{"compound": "free-standing (110)-cut membrane of rutile-structured TiO2 (P42/mnm) comprising 4 cationic layers", "system": "pristine surfaces, 2D lattice optimized, areas of the initial as-cut cell", "method": "LDA on r²SCAN+rVV10 geometries", "remark": "not checked against measurements; these methods wrongly put other TiO2 phases below rutile", "E − E_bulk(rutile, P42/mnm) [meV per cation]": 216.8}